DFT results

We ran r2SCAN+rVV10+SOC on La₄O₁₂Ti₃ in #148 ((112̄0) biaxial strain, ε = -1.2%) and found that its E(ε) − E(0) is 3.513 meV per atom and its average in-plane normal stress (+ tensile, − compressive) is -3.925 GPa. When ordered ZnSn₀.₅Ge₀.₅N₂ in #82 (uniaxial [001] strain of +1%) is calculated with DFT (PBEsol), the E(ε) − E(0) is 0.500 meV per atom and the uniaxial stress σ (positive in tension) is 1.320 GPa. We ran r2SCAN meta-GGA on BeS in #136 ((001) biaxial strain, ε = +3%) and found that its E(ε) − E(0) is 14.33 meV per atom and its average in-plane normal stress (+ tensile, − compressive) is 5.020 GPa. When Al7P2As3Sb2 in R3m (+3% biaxial strain in the (10-10) plane) is calculated with DFT (PBEsol), the E(ε) − E(0) is 17.57 meV per atom and the average in-plane normal stress (+ tensile, − compressive) is 3.804 GPa. We ran MACE-MPA-0 (machine-learned potential) on As₂La₂O₂PdZn in #115 (uniaxial [100] strain of +1.6%) and found that its E(ε) − E(0) is 1.430 meV per atom and its uniaxial stress σ (positive in tension) is 1.565 GPa. When zinc-blende BP in F-43m (-2.4% uniaxial strain along [001], other dimensions held) is calculated with r2SCAN+rVV10, the E(ε) − E(0) is 7.941 meV per atom and the uniaxial stress σ (positive in tension) is -8.991 GPa. When ordered In₀.₂₅Ga₀.₇₅P₀.₂₅Sb₀.₇₅ in #156 (uniaxial [0001] strain of +2%) is calculated with GAM, the E(ε) − E(0) is 3.139 meV per atom and the uniaxial stress σ (positive in tension) is 1.750 GPa. We ran DFT (PBEsol) on zircon-type LuVO4 in I41/amd (+2% uniaxial strain along [110]) and found that its E(ε) − E(0) is 1.212 meV per atom and its uniaxial stress σ (positive in tension) is 1.561 GPa.